[HISS] O vacancy with added H and F near the interface of SiO2 on the polar faces of 4H-SiC, 0.9 Å into the amorphous SiO2 from interface 1, the Si face (0001) of 4H-SiC against SiO2 (remark: one site in one model; a metastable level in HSE06; the same calculation in HSE06 missed its lab check): ε(+2/+1) − E_VBM, 4H-SiC = 2.68 eV